Calculated properties

With r²SCAN+rVV10, we obtain for monoclinic Sb2S3 (antimony sulfide) (P21/m) a mass density of 4.31 g/cm³ and a cohesive energy per atom of 3.25 eV per atom. When Sb2S3 (Pnma) is measured, the cohesive energy is 3.12 eV per atom (heats of formation). When Sb2S3 (stibnite, Pnma) is measured, the density is 4.63 g/cm³ (specific gravity of mineral).